Simulation summary

- sodium gold iodide Na$_{5}$AuI$_{4}$ [I4/mmm]: r²SCAN volume 32.4 Å3/atom
- iron tantalum vanadium oxide FeTa$_{2}$VO$_{8}$ [P2]: r2SCAN+U net magnetization 0.00 Bohr magnetons per atom
- 15R-Al$_{4}$SiO$_{2}$N$_{4}$: r²SCAN volume 9.6 Å3/atom
- calcium manganese oxide Ca$_{2}$MnO$_{4}$ [Cmce]: r2SCAN+U net magnetization 0.00 Bohr magnetons per atom
- rubidium barium gadolinium hydride RbBaGdH$_{6}$ [P$\bar{6}$2m]: r²SCAN volume 15.6 Å3/atom
- rubidium thallium chromium fluoride RbTlCrF$_{4}$ [I$\bar{4}$m2]: r2SCAN+U maximum magnetic moment on an individual atom 2.83 μB, μ_0M_s 0.00 T
- Ti4Be3Si3 [P21/m]: r²SCAN heat of formation -0.55 eV atom⁻¹
- Na-Li-Mg-Sn compound NaLiMgSn [P4/nmm], NM calculation: r²SCAN mass per unit volume 3.36 g/cm^3, cohesive energy 2.25 eV atom⁻¹
- rubidium praseodymium telluride RbPrTe$_{4}$ [P4/nbm]: r²SCAN (remark: 4f moments left out) net magnetization 0.00 Bohr magnetons per atom
- Y2ScIr [P21/c]: PBE heat of formation -0.57 eV atom⁻¹
- barium silver sulfide BaAg$_{2}$S$_{2}$ [I4/mmm]: HSE06 theoretical bandgap 1.87 eV
- rhombohedral perovskite CsGeCl$_{3}$: HSEsol volume 31.2 Å3/atom
- CuInGeSe4 [I-4]: r2SCAN+rVV10 mass per unit volume 5.35 g/cm^3, ΔE vs. competing phases -4 meV atom⁻¹, cohesive energy 3.54 eV atom⁻¹
- cerium aluminum carbide CeAl$_{2}$C$_{2}$ [P$\bar{3}$m1]: r²SCAN theoretical bandgap 0.00 eV
- zirconium silicide Zr$_{2}$Si [I4/mmm]: r²SCAN heat of formation -0.73 eV atom⁻¹; vs expt.: Zr2Si (CuAl2 type, I4/mcm): formation enthalpy = -50 kcal/mol (298 K)
- CrTc [Pm-3m]: r²SCAN maximum magnetic moment on an individual atom 1.33 μB, μ_0M_s 0.39 T, absolute DOS spin polarization at E$_{F}$ 69 %, energetic preference for ferromagnetism over the lowest-lying alternative ordering 53 meV per magnetic atom